Simulation summary

CuLu₂CsS₄ (Cmcm, No. 63)
functional: r²SCAN with spin–orbit coupling
valence-band spin-splitting energy: 0.00 meV
linear spin-splitting coefficient for holes: 0.00 eV Å
energy separation of the spin-split conduction bands: 0.00 meV
coefficient α of the linear-in-k spin splitting in the conduction band: 0.00 eV Å

Zn₂Pd₆As (P4₂/mnm, No. 136)
functional: r²SCAN
mean net atomic charge of Pd from Bader analysis: -0.22 e
mean net atomic charge of Zn from Bader analysis: 0.55 e
mean net atomic charge of As from Bader analysis: 0.21 e

RhRu₅Ta₄ (C2/m, No. 12)
functional: r²SCAN
cell volume per atom: 15.3 Å^3/atom

PbNa₂F₄ (Fd-3m, No. 227)
functional: r²SCAN
zz component of the F electric-field-gradient tensor in its principal axis system: 2.68 ×10²¹ V/m²
asymmetry parameter of the electric field gradient at F: 0.00

Zn₂Pt₉Rh (P4/mmm, No. 123)
functional: r²SCAN
E_form: -0.26 eV per atom

Rb4LaNp3S8 (R-3m)
functional: r²SCAN+rVV10
cell volume per atom: 29.1 Å^3/atom

CuPd₆W (P4/mmm, No. 123)
functional: r²SCAN
plasma energy: 3.25 eV
RMS Fermi velocity: 3.73 ×10⁵ m/s
ρ·λ: 19.6 ×10⁻¹⁶ Ω m²
minimum unscreened plasma frequency: 3.03 eV
ωp,max: 3.36 eV
ρ × λ (best axis): 19.4 ×10⁻¹⁶ Ω m²

Zr₄C₂SbTe (P-6m2, No. 187)
functional: r²SCAN
average Bader volume of Zr: 13.8 Å³
average Bader volume of C: 15.9 Å³
average Bader volume of Sb: 29.5 Å³
average Bader volume of Te: 28.7 Å³

cubic double perovskite Sr2MnWO6 (Fm-3m)
functional: r²SCAN+U
electron effective mass: 2.10 m0

SrNiRu2O8 (C2/m)
functional: r²SCAN+U
bulk modulus B: 43 GPa

MoY₆O₁₂ (R-3, No. 148)
functional: r²SCAN shifted to the HSE06 gap
long-wavelength refractive index: 2.08
high-frequency dielectric constant: 4.32
refractive index at a wavelength of 589 nm: 2.15
optical birefringence (λ → ∞): 0.043
589 nm birefringence: 0.043
Vd: 20

CaRa₂PoO₆ (Fm-3m, No. 225)
functional: r²SCAN
cell volume per atom: 16.4 Å^3/atom

SnIn₃I₅ (C2/c, No. 15)
functional: r²SCAN+rVV10
calculated direct band gap: 2.11 eV
calculated band gap in the presence of spin-orbit coupling: 1.99 eV

Sr2RhSbO6 (P21/c)
functional: r²SCAN
Pugh's ductility index (B/G): 2.24
P-wave velocity VP: 6.36 km s⁻¹
S-wave velocity VS: 3.36 km s⁻¹
average elastic wave velocity vm: 3.76 km s⁻¹
characteristic Debye temperature Θ: 481 K
lower limit of lattice thermal conductivity: 1.3 W/m·K

MnCaGe₂O₆ (C2/c, No. 15)
functional: r²SCAN+U
ΔE_hull: 0.0 meV/atom
D_calc: 4.50 g cm⁻³

Al₃Zn₂Ca (P6/mmm, No. 191)
functional: r²SCAN
density of states at the Fermi energy: 0.43 per eV per atom

Al₂AuPdLa (P4/nmm, No. 129)
functional: r²SCAN
ratio of absorption cross-section to particle volume for a small sphere suspended in water at wavelengths of 400 to 700 nm: 26 μm²/μm³
ratio of absorption cross-section to particle volume for a small sphere suspended in water at wavelengths of 700 to 1350 nm: 5.7 μm²/μm³

Sn₆Ni₄Y (I-42m, No. 121)
functional: r²SCAN
N(EF) including spin-orbit coupling: 0.46 per eV per atom

CdK₂SbH (P2₁/m, No. 11)
functional: r²SCAN+rVV10
zz component of the H electric-field-gradient tensor in its principal axis system: 0.37 ×10²¹ V/m²
asymmetry parameter of the electric field gradient at H: 0.08
magnitude of the H quadrupole coupling constant: 0.026 MHz
highest pure quadrupole resonance frequency of hydrogen: 0.020 MHz

C6H18Cl4MnN2 (P21/c)
functional: r²SCAN+rVV10
largest magnetic moment from the spin density integrated over an atomic sphere: 4.39 μB
avg. spin splitting (VBM − 1 eV to VBM): 0.005 eV
avg. spin splitting (CBM to CBM + 1 eV): 0.004 eV
altermagnetic stabilisation energy, min E_other − min EAM: 0.0 meV per magnetic atom

ZnF₂·2H₂O (C2/m, No. 12)
functional: r²SCAN+rVV10
DOS effective mass md* of the conduction band: 0.47 m0
conduction band effective density of states Nc at 300 K: 8.2e+18 cm⁻³
energy distance from the lowest conduction band to the next: 4.18 eV
hole mass: 2.7 m0
hole density-of-states effective mass: 7.7 m0
effective density of states at the valence band edge at 300 K: 5.3e+20 cm⁻³

InPt₄PdGe (P4/mmm, No. 123)
functional: r²SCAN
real part ε1 of the complex permittivity for 633 nm light: -3.7
imaginary relative permittivity (2nk) at 633 nm: 22

BaBiBF₁₀ (Pnma, No. 62)
functional: r²SCAN
electron effective mass: 2.50 m0

Co₂CdTlCl₈ (P-1, No. 2)
functional: r²SCAN+U+rVV10
number of electrons in occupied 6s states per Tl atom: 2.0
VBM-referenced center of mass of the occupied Tl 6s partial DOS: -3.09 eV
number of electrons in occupied 6p states per Tl atom: 0.7
number of electrons in occupied 4d states per Cd atom: 10
VBM-referenced center of mass of the occupied Cd 4d partial DOS: -7.02 eV
number of electrons in occupied 3d states per Co atom: 7.1

Sn₃MgBa (I4mm, No. 107)
functional: r²SCAN
mean net atomic charge of Ba from Bader analysis: 1.30 e
mean net atomic charge of Mg from Bader analysis: 1.43 e
mean net atomic charge of Sn from Bader analysis: -0.91 e

Ag₆Ca₂Ba (P6/mmm, No. 191)
functional: r²SCAN
R(450 nm): 64 %
R(550 nm): 61 %
R(633 nm): 65 %
R(650 nm): 65 %

Au₂Pd₃Ca (P6/mmm, No. 191)
functional: r²SCAN
CIE L*: 82
CIELAB a*: 0.00
CIE b*: 5
CIE 1976 a,b chroma: 5

ZnCu₈Ge₂ (Immm, No. 71)
functional: r²SCAN
E_form: 0.03 eV per atom

CrP₅O₁₅ (P2₁/m, No. 11)
functional: r²SCAN+U+rVV10
me* at 2° from [10−1]: 3.1 m0
me* at 28° from [101]: 22 m0

PtIrY₂Si₄ (Amm2, No. 38)
functional: r²SCAN
worst-axis ρ0λ: 40.1 ×10⁻¹⁶ Ω m²

V₃TiC₂P₂ (P3m1, No. 156)
functional: r²SCAN
remark: metallic, and in good metals electrons carry most of the heat
electronic thermal conductivity from the Wiedemann–Franz law at 300 K: 29 W/m·K
Pugh's ductility index (B/G): 1.44
P-wave velocity VP: 9.11 km s⁻¹
S-wave velocity VS: 5.47 km s⁻¹
average elastic wave velocity vm: 6.05 km s⁻¹
characteristic Debye temperature Θ: 801 K
lower limit of lattice thermal conductivity: 2.2 W/m·K

GaCo₅Sc₆ (Immm, No. 71)
functional: r²SCAN
average Bader volume of Sc: 11.0 Å³
average Bader volume of Co: 21.1 Å³
average Bader volume of Ga: 24.0 Å³